Simulation summary

* tetragonal CuBe2BSe4 (I-42m), carriers: electrons: PBEsol, with HSE06's band energies electron mobility from full matrix elements, along the best axis 500 cm²/(V s), electron mobility in the basal plane, where the crystal is tetragonal, trigonal or hexagonal 500 cm²/(V s), electron mobility along c, where the crystal is tetragonal, trigonal or hexagonal 210 cm²/(V s), weighted electron mobility, the mobility times the density-of-states mass to the power 3/2 180 cm²/(V s), momentum relaxation time of electrons 110 fs, size of the Seebeck coefficient with 10¹⁸ electrons per cm³, by that model 380 μV/K
* Ba2Sn4Te5Se (P-3m1), carriers: both: PBEsol, with HSE06's band energies electron mobility from full matrix elements, along the best axis 290 cm²/(V s), electron mobility in the basal plane, where the crystal is tetragonal, trigonal or hexagonal 290 cm²/(V s), electron mobility along c, where the crystal is tetragonal, trigonal or hexagonal 6 cm²/(V s), weighted electron mobility, the mobility times the density-of-states mass to the power 3/2 30 cm²/(V s), momentum relaxation time of electrons 23 fs, size of the Seebeck coefficient with 10¹⁸ electrons per cm³, by that model 330 μV/K
* α-TiNBr (Pmmn), carriers: electrons: PBEsol, with HSE06's band energies electron mobility from full matrix elements, along the best axis 110 cm²/(V s), weighted electron mobility, the mobility times the density-of-states mass to the power 3/2 120 cm²/(V s), momentum relaxation time of electrons 21 fs, size of the Seebeck coefficient with 10¹⁸ electrons per cm³, by that model 450 μV/K, acoustic phonons' share of the electrons' resistance, to the nearest 5% 0.00 %, electrons' density-of-states mass on HSE06's bands 1.41 mₑ
* rosiaite-type CaSb2O6, carriers: electrons: PBEsol, with HSE06's band energies electron mobility from full matrix elements, along the best axis 100 cm²/(V s), electron mobility in the basal plane, where the crystal is tetragonal, trigonal or hexagonal 100 cm²/(V s), electron mobility along c, where the crystal is tetragonal, trigonal or hexagonal 66 cm²/(V s), weighted electron mobility, the mobility times the density-of-states mass to the power 3/2 24 cm²/(V s), momentum relaxation time of electrons 22 fs, size of the Seebeck coefficient with 10¹⁸ electrons per cm³, by that model 330 μV/K
* α-SnSe (Pnma), carriers: electrons: PBEsol, with HSE06's band energies electron mobility from full matrix elements, along the best axis 300 cm²/(V s), weighted electron mobility, the mobility times the density-of-states mass to the power 3/2 73 cm²/(V s), momentum relaxation time of electrons 38 fs, size of the Seebeck coefficient with 10¹⁸ electrons per cm³, by that model 360 μV/K, acoustic phonons' share of the electrons' resistance, to the nearest 5% 5 %, electrons' density-of-states mass on HSE06's bands 0.43 mₑ
* Zn2GaAsS2 (Cmc21), carriers: electrons: PBEsol, with HSE06's band energies electron mobility from full matrix elements, along the best axis 970 cm²/(V s), weighted electron mobility, the mobility times the density-of-states mass to the power 3/2 55 cm²/(V s), momentum relaxation time of electrons 83 fs, size of the Seebeck coefficient with 10¹⁸ electrons per cm³, by that model 210 μV/K, acoustic phonons' share of the electrons' resistance, to the nearest 5% 0.00 %, electrons' density-of-states mass on HSE06's bands 0.16 mₑ
* hexagonal ordered W0.5Mo0.5SeS (P-6m2), carriers: electrons: PBEsol, with HSE06's band energies electron mobility from full matrix elements, along the best axis 440 cm²/(V s), electron mobility in the basal plane, where the crystal is tetragonal, trigonal or hexagonal 440 cm²/(V s), electron mobility along c, where the crystal is tetragonal, trigonal or hexagonal 6 cm²/(V s), weighted electron mobility 520 cm²/(V s), momentum relaxation time of electrons 77 fs, size of the Seebeck coefficient with 10¹⁸ electrons per cm³, by that model 470 μV/K
* tetragonal ZnIn2GeN4 (I-42m), carriers: electrons: PBEsol, with HSE06's band energies electron mobility from full matrix elements, along the best axis 2400 cm²/(V s), electron mobility in the basal plane, where the crystal is tetragonal, trigonal or hexagonal 2400 cm²/(V s), electron mobility along c, where the crystal is tetragonal, trigonal or hexagonal 2300 cm²/(V s), weighted electron mobility, the mobility times the density-of-states mass to the power 3/2 120 cm²/(V s), momentum relaxation time of electrons 190 fs, size of the Seebeck coefficient with 10¹⁸ electrons per cm³, by that model 200 μV/K